Within rev-vdW-DF2, an ordered monolayer of the carboxylic acid C8H8O2 (R-COOH → RCOO* + ½ H2, R = benzyl) on clean Pt(111) single-crystal surface (surface density 5 molecules per nm², 2 in each cell) is found to have a mean number of adsorbate–substrate bonds of 2 per molecule and a mean bond length between adsorbate O and surface Pt of 2.12 Å.